{"compound": "reaction Ni(CH2CHCH2)(Cp)* → Ni(cyclo[CCHCHCHCH])(CH2CHCH2)* + H* on Al/Ni-terminated NiAl(110) precovered with 3.0 (Cp) per nm²", "system": "cell cross-section 1.64 nm^2", "method": "r2SCAN+rVV10//rev-vdW-DF2", "remark": "the same calculation in rev-vdW-DF2 missed its lab check on clean surfaces' barriers; the clean surface's cell may differ in width", "transition-state destabilisation relative to the clean surface, both energies referenced to the gas (positive = less stable) [eV]": 0.93}
{"compound": "3C-SiC", "space_group": "F-43m, No. 216", "system": "I on the C site, defects of charge +1, ignoring scattering from mobile carriers", "method": "HSE06 (partly with r2SCAN force constants) + T-matrix and Boltzmann transport", "remark": "the same calculation in r2SCAN missed its lab check on dopants that give free carriers; the defect's scattering is probably a little low; may not be converged in the phonon mesh; from a small supercell, whose images affect the defect strongly", "critical defect density n_c for a 10% loss of lattice thermal conductivity (LTC) at 300 K [cm^-3]": 2.1e+18, "critical defect density n_c for a 50% loss of lattice thermal conductivity (LTC) at 300 K [cm^-3]": 3.8e+19}